According to SCAN, MgZnPoTe (Cc, monoclinic) has a conduction-band effective mass of 0.09 m_0.
According to DFT (LDA), HfTi2SiC4 (P3m1) has a conduction-band effective mass of 0.58 m_0.
At the SG4 level, Sr2BiTaO6 (R-3, rhombohedral) (remark: doubtful) shows a conduction-band effective mass of 0.77 m_0.
According to r2SCAN+rVV10, ScAgS2 (P-3m1, trigonal) has a conduction-band effective mass of 0.53 m_0.
At the r2SCAN+D3(BJ) level, ordered Mg0.2Cd0.8Te0.4S0.6 (Cm, monoclinic) shows a conduction-band effective mass of 0.15 m_0.
According to HISS, BeSiAs2 (Pna2_1, orthorhombic) has a conduction-band effective mass of 0.31 m_0.
At the hybrid DFT (HSE06) level, SiC3O8 (C2) shows a conduction-band effective mass of 0.73 m_0.
At the r2SCAN+D4 level, ordered Mg0.25Cd0.75S0.75Te0.25 (Pmn2_1, orthorhombic) shows a conduction-band effective mass of 0.18 m_0.